First-principles data

hexagonal lithium hydride (space group P63/mmc), carriers: holes; a thermal average over PBEsol's bands (fitted to HSE06's); m*_h,cond (HSE06 bands) 0.475 mₑ
rhombohedral lithium bifluoride (space group R-3m); the Bethe-Salpeter equation for an X-ray absorption spectrum (on r²SCAN's bands); Li K-edge XANES first-peak cross section (BSE) 7.320 Mb
orthorhombic KNaPdTe2 (space group Cmc21); r2SCAN (remark: without LO-TO splitting); ω_max(Γ) 196 cm⁻¹
Cs2NaGaAs2 (space group Ibam); r²SCAN+rVV10; volumetric mass density 4.59 g/cm³; energy above the lowest-energy combination of other phases -50 meV/atom; atomisation energy per atom 2.65 eV atom⁻¹
hexagonal LaNiP (space group P-6m2); r2SCAN; magnetic moment per atom 0.00 Bohr magnetons per atom
BaSrIn4P4 (space group P-3m1); r2SCAN; E_form -0.78 eV atom⁻¹
tetragonal Ta2CrB2 (space group P4/mbm); PBEsol, fully quasi-harmonic; average linear CTE at room temperature from full quasi-harmonic PBEsol calculations 5.0 ppm/°C
trigonal YGeI (space group P-3m1), compare: mixture; PBEsol; GGA-PBEsol atomic volume 29.15 Å^3/atom; energy of formation ΔE_f (GGA-PBEsol) -1.034 eV atom⁻¹
rhombohedral Li9Y (space group R-3m); PBEsol; V/N 22.2 Å^3/atom
orthorhombic Pb2OBr2 (space group Ibam); r²SCAN+rVV10; magnetic moment per atom 0.00 Bohr magnetons per atom
orthorhombic Sr7Tl6Br2 (space group Cmmm); r²SCAN+rVV10; V/N 33.1 Å^3/atom
pyrite-type CdSe2 (space group Pa-3); HSE06; theoretical energy gap 1.50 eV
monoclinic NbS2BrCl (space group Cm); r²SCAN+D4; magnetic moment per atom 0.00 Bohr magnetons per atom
ScOBr (space group Pmmn); r²SCAN, averaged at 300 K; average hole effective mass 1.69 mₑ
orthorhombic Sr3P4 (space group Fdd2); r²SCAN+rVV10 with independent particles and HSE06's gap; high-frequency dielectric constant ε_∞ in the independent-particle approximation 8.52; polarization anisotropy of the absorption onset 0.13 eV; photovoltaic efficiency limit for an absorber thickness of 500 nm 23.5 %; absorption coefficient at 589 nm 14.83 per μm
YScSn (space group Pnma); r2SCAN; E_form -0.75 eV atom⁻¹